At the HSE06@PBE level, the (11-20) surface of GaAlPSb (R3m) (4.1 Å film) shows a calculated bandgap energy of 2.32 eV.
At the rev-vdW-DF2 level, a 2D slab of orthorhombic Ge$_{2}$PBr (Pmn2$_{1}$) (2-layer stack) shows a calculated bandgap energy of 1.17 eV.
According to HSE06@PBE, a (010)-oriented monoclinic Be$_{3}$Zn$_{3}$S$_{4}$Se$_{2}$ surface (Cm) (film 16.8 angstroms in thickness) has a calculated bandgap energy of 3.73 eV.
According to PBE0@PBE, a 2D slab of monoclinic Pb$_{5}$SnO$_{6}$ (Pm) (1 ML) has a calculated bandgap energy of 3.89 eV.
At the r2SCAN level, the (11-20) surface of BeGePAs (R3m) (9.5 Å film) shows a calculated bandgap energy of 0.22 eV.
According to PBE+D3(BJ), a (11$\bar{2}$0)-oriented rhombohedral GaAl$_{4}$Sb$_{5}$ surface (R3m) (film 4.3 angstroms in thickness) has a calculated bandgap energy of 1.40 eV. Experimentally, Al0.8Ga0.2Sb (alloy, F-43m) has a band gap of 1.49 eV (300 K, cast ingot, p-type 8.6e17 to 2.8e18 cm-3, optical).
At the HSE06@PBE level, GaAlSb2 (R3m) shows a calculated bandgap energy of 0.95 eV.
At the r2SCAN level, ordered TaNbMo₀.₅W₀.₅P₃ (Amm2) shows a calculated bandgap energy of 0.00 eV.
According to PBE0@PBE, a (10$\bar{1}$0)-oriented WZ GaAs surface (film 13.9 angstroms in thickness) has a calculated bandgap energy of 2.12 eV. When GaAs (phase not stated) is measured, the band gap is 1.42 eV (approximate, undoped).
At the rev-vdW-DF2 level, ScSnSbTe4 (R3m) shows a calculated bandgap energy of 0.41 eV.
At the LDA level, Rh2O3(II)-type Ga$_{2}$O$_{3}$ shows a calculated bandgap energy of 1.99 eV. As measured, Ga2O3 (C2/m) has a band gap of 4.9 eV (direct).
According to PBE+D3(BJ), the (110) surface of zinc-blende GaP (F-43m) (15.4 Å film) has a calculated bandgap energy of 1.16 eV. Measurements on GaP (F-43m) find a band gap of 2.24 eV (p-type).